{"formula": "aqueous-phase In–O bond scission in the In2O3 cluster model In(OH)2(H2O)-OIn(OH)2(H2O) by HO2⁻ without O–O cleavage in the anion", "case": "microsolvated by 3 extra waters, 1 mol/L etchant, metal binds the entering ligand first", "xc": "ωB97M-V/C-PCM//B3LYP-D4", "remark": "this method missed its lab check; the change with temperature is unreliable; the metal has fewer neighbors than in many solids, so may react far more easily than its film; the metal may hold too few waters; ωB97M-V's barriers on metals are below measured ones; forms with a further bridge, which can be much lower, were left out", "log10 of the per-bond transition state theory rate in s⁻¹ at 80 °C in 1 M etchant": 5.9}
{"formula": "the aqueous cleavage of the Si-C bond of Si(OH)3-CH2SiH3 (a cluster model of SiC or SiCO) by water (helped by ethylenediamine)", "case": "3 further explicit waters, etchant at 1 mol/L, associative path", "xc": "ωB97M-V/SMD//B3LYP-D4", "remark": "this method missed its lab check", "Gibbs free energy of association of the separated reactants into the reactant complex at 25 °C [kJ mol⁻¹]": 8.1, "ΔG_TS1 referenced to the separate reactants (Si–O bond making and H transfer, T = 25 °C) [kJ mol⁻¹]": 61.6, "ΔG of the adduct intermediate with respect to the separate reactants at 25 °C [kJ mol⁻¹]": 47.3, "relative free energy of TS2 at 25 °C (Si-C cleavage and H transfer, separated reactants taken as zero) [kJ mol⁻¹]": 117.8, "Gibbs energy ΔG of the post-reactive complex relative to the reactants at infinite separation (25 °C) [kJ mol⁻¹]": -74.1}
{"formula": "alpha-quartz SiO2", "sg": "P3221", "case": "As on Si's site next to S on O's site, charge -1, atom: Si with 3 O at 1.61 to 1.63 Å and 1 S at 2.08 Å, 2.1 Å from the defect", "xc": "r2SCAN", "Si Bader charge q (ground state) [e]": 3.10, "shift in the QTAIM atomic charge of Si from its value in the defect-free crystal [e]": -0.13}
{"formula": "SeOBr + Br⁻ channel of DEA to gaseous SeOBr2", "xc": "PBE0-D3(BJ)//ωB97X-D3(BJ)", "remark": "not checked against measurements", "thermochemical reaction threshold ΔE(0 K) [eV]": -1.54}
{"formula": "step in which adsorbed MoCl5 and adsorbed Si react to give adsorbed MoCl4 and adsorbed SiCl on Mo(321)", "xc": "r²SCAN+rVV10//rev-vdW-DF2", "remark": "this method puts whole depositions too far uphill", "ΔE of reaction with adsorbates at infinite separation [eV]": 0.26}
{"formula": "C dangling bond (backed by three Si) near the interface of nitrided SiO2 on 4H-SiC(11-20)", "case": "0.8 Å into the 4H-SiC from interface 1, Fermi level at the VBM of 4H-SiC, against H2 molecules", "xc": "HSE06", "remark": "one site in one model; not checked against measurements", "formation energy of the charge state +1 defect from the hydrogen-passivated site [eV]": 2.63, "formation energy of the charge state 0 defect from the hydrogen-passivated site [eV]": 2.23, "formation energy of the charge state -1 defect from the hydrogen-passivated site [eV]": 3.85}
{"formula": "a single Mo adatom at a close-packed step of Ta(110)", "xc": "RPBE", "E(step foot) − E(terrace) [eV]": -1.054}
{"formula": "gas-phase reaction e + NbF5(OH2) → H2O⁺ + NbF5 + 2e", "xc": "ωB97M-V//ωB97X-D3(BJ)", "remark": "not checked against measurements", "thermochemical reaction threshold ΔE(0 K) [eV]": 13.28}
{"formula": "a 5-layer stack of WS2 in AbA BcB AbA CaC AbA stacking", "case": "sites lettered from the bottom, anions in capitals", "xc": "rev-vdW-DF2 with spin-orbit coupling", "remark": "not checked against measurements", "atom-averaged electrostatic potential of layer 2 minus that of layer 1 (counting from the bottom) [mV]": -50.7, "atom-averaged electrostatic potential of layer 3 minus that of layer 2 (counting from the bottom) [mV]": 59.8, "atom-averaged electrostatic potential of layer 4 minus that of layer 3 (counting from the bottom) [mV]": 60.1, "atom-averaged electrostatic potential of layer 5 minus that of layer 4 (counting from the bottom) [mV]": -68.0}
{"formula": "Al(N(CH3)2)2I adsorbed on Al-terminated θ-CuAl2(001)", "xc": "RPBE//rev-vdW-DF2", "remark": "the same calculation in rev-vdW-DF2 missed its lab check", "surface binding energy of the adsorbate, E_b (negative if bound) [eV]": -1.33, "ΔE_f (vs. Al(s), CH4(g), NH3(g), HI(g), H2(g)) [eV]": 1.97}
{"formula": "bare GaAs(110)", "case": "recoil ejection of As from the surface, kick 25° from the outward normal at a random open azimuth to the As atom, which has 3 As-Ga bonds to the surface and is outermost, 1.35 nm² cell at 0 K", "xc": "r²SCAN molecular dynamics", "remark": "not checked against measurements; from the kinematics of one elastic head-on hit from behind, so not a sputtering threshold", "lowest helium ion kinetic energy that can impart the threshold recoil [eV]": 45.6, "lowest neon ion kinetic energy that can impart the threshold recoil [eV]": 13.1, "lowest argon ion kinetic energy that can impart the threshold recoil [eV]": 9.67, "lowest krypton ion kinetic energy that can impart the threshold recoil [eV]": 8.80, "lowest xenon ion kinetic energy that can impart the threshold recoil [eV]": 9.49, "electron beam energy at the knock-on threshold [keV]": 242}
{"formula": "tetragonal (P42/nmc) HfO2 with Ce on 6.25% of the cation sites", "case": "clamped to the polar phase's (111) plane at -1% biaxial strain, in its own lowest orientation, one quasi-random Hf30Ce2O64 cell", "xc": "r²SCAN+rVV10", "remark": "this method missed its lab check; the tetragonal cell is distorted, and is tetragonal only on average", "mean static dielectric constant at fixed strain": 20.6, "static relative permittivity perpendicular to the film plane, strain held fixed, 4-fold axis inclined about 55° to the normal": 14.7, "lowest principal clamped static permittivity ε^S": 14.3, "middle principal static relative permittivity at fixed strain": 14.9, "highest principal static relative permittivity at constant strain": 32.7}
{"formula": "hexagonal Ru (ruthenium metal)", "sg": "#194", "case": "biaxial tension, ε_xx = ε_yy, σ_zz = 0, z ⊥ (10-10)", "xc": "r2SCAN", "minimum phonon frequency over q-points commensurate with a small supercell at a biaxial strain of 4% (excluding acoustic modes at Γ, imaginary given as negative) [THz]": 2.55}
{"formula": "low-density a-InGaZnO4 (ρ = 4.75 g/cm³)", "case": "O atom (bonded to 2 Ga and 1 Zn at 1.83 to 2.04 Å), quenched sample no. 4, free of defects", "xc": "r²SCAN with semicore states", "remark": "such values missed their lab check; a learned potential made the glass", "¹⁷O NMR quadrupolar coupling parameter C_Q [MHz]": -4.68}
{"formula": "Cu (111), bare", "case": "bis(cyclopentadienyl)ruthenium adsorbed on a full inhibitor layer of aniline (bound by aniline → C6H6N* + ½ H2; 5.4 per nm²), less one molecule per cell,, slab cell with a surface area of 1.48 nm²", "xc": "r²SCAN+rVV10", "remark": "not checked against measurements", "energy of molecular adsorption, with negative values meaning bound [eV]": -0.60}
{"formula": "a-HfO2/a-InGaZnO4 interface with a nearby oxygen vacancy", "case": "d = 6.3 Å from interface 1 into a-InGaZnO4, first shell 2 Ga / 1 In", "xc": "TASK", "remark": "one site in one model; a metastable level in HSE06; the glass itself may hold the carrier; includes a wider rearrangement of the stack; not converged with the cell's size; the same calculation in HSE06 missed its lab check", "defect level (+1/0) above E_V of a-InGaZnO4 [eV]": 0.93}
{"formula": "N adatom on the Ir(211) surface with an initial F areal density of 11.0 nm⁻²", "case": "lateral cell area: 1.09 nm²", "xc": "rev-vdW-DF2", "remark": "the layer rearranges into a higher form than its reference, and a lower one may exist", "Bader net charge Q_ads [e]": -0.53, "change in surface work function after adsorption [eV]": 0.14, "highest harmonic wavenumber of the adsorbate [cm-1]": 695}
{"formula": "reaction Co(cyclo[C(CHCH3)CHCHCHCH])(EtCp)* → Co(EtCp)* + cyclo[C(CHCH3)CHCHCHCH]* on Si-terminated CoSi2(111)", "xc": "rev-vdW-DF2", "remark": "this method missed its lab check; the saddle is mainly another motion than the bond's breaking", "E_TS − E_IS, with the adsorbed reactant as initial state [eV]": 1.91}
{"formula": "LaAlO3 in its perovskite form", "case": "(001) film at +2% biaxial strain, space group Imma, pseudocubic axes a ≤ b", "xc": "PBEsol on r²SCAN+rVV10 geometries", "remark": "not checked against measurements", "site-averaged aa component of the O Born effective charge tensor [e]": -2.48, "average Z*_bb(O) [e]": -2.48, "⟨Z*_cc⟩ of O [e]": -2.40}
{"formula": "AlHF2* → AlF2* + H* on the Al-terminated Al3Ta(110) surface", "xc": "rev-vdW-DF2", "d(Al–H) at the transition state for the bond being cleaved [Å]": 2.64, "TS imaginary mode frequency with a frozen slab (absolute value) [cm-1]": 373, "q_ads(TS), net Bader charge [e]": -1.15, "ΔZPE‡ (forward) [eV]": -0.05}
{"formula": "the gas-phase reaction MoOCl4 → MoCl4 + O", "xc": "a collision-limit estimate on ωB97M-V//PBE0-D3(BJ) with Lindemann falloff", "remark": "not checked against measurements; unsure, as CCSD(T) disagrees", "lg(k_upper / s⁻¹) at 300 °C, 100 Pa of N2": -20.9}
{"formula": "GaN(0001) with a mixed 3:1 OH:H2O termination, one group on every top Ga atom", "case": "butanethiol adsorbed, slab cell with a surface area of 1.05 nm²", "xc": "ωB97M-V//r²SCAN+rVV10", "remark": "not checked against measurements; the polar slab has an unscreened field; the slab has a lower form", "energy of molecular adsorption, with negative values meaning bound [eV]": -0.61}
{"formula": "rutile cell of 8 TiO2 formula units with substitution of 1 Al for Ti and 1 F for O", "case": "epitaxial (001) film at a biaxial strain of -2%, most stable of the arrangements tested, Cm phase", "xc": "LDA", "remark": "not checked against measurements", "strain energy relative to the unstrained cell [meV per formula unit]": 28.2, "mean in-plane stress (positive for tension) [GPa]": -7.8}
{"formula": "ZB indium(III) phosphide", "case": "ruthenium-for-indium substitution (RuIn)", "xc": "DD-RSH-CAM", "no-phonon line energy for hole trapping by the defect in charge state 0 [eV]": 0.84, "Franck-Condon shift d_FC for capture of a hole by a center of charge 0 [eV]": 0.23, "average vibrational quantum for hole capture by a center of charge 0 [meV]": 29, "lower limit of the Huang-Rhys parameter for hole capture at q = 0": 7.7, "classical barrier height E_b for nonradiative h⁺ capture at q = 0 [eV]": 0.42, "PL peak position for radiative hole capture by the 0 charge state [eV]": 0.62}